formula & case & functional & remark & result \\
\hline
O vacancy near the interface of SiO$_{2}$ on the polar faces of GaN & 2.5 Å deep in a-SiO$_{2}$ on Ga-face GaN (0001), interface 1, 2 Si neighbours & r2SCAN meta-GGA & one site in one model; a metastable level in HSE06; the same calculation in HSE06 missed its lab check & ε(+1/0) − E$_{VBM}$, GaN 0.35 eV \\
interstitial H near the interface of Al2O3 on GaN(0001) & 0.6 Å into the amorphous Al2O3 from interface 1, the Ga face, (0001), of GaN against Al2O3, bonded to 1 O at charge +1, bonded to 1 Al at charge -1 & HISS & one site in one model; its depth differs with its charge; the same calculation in HSE06 missed its lab check & ε(+1/-1) − E$_{VBM}$, GaN 3.44 eV \\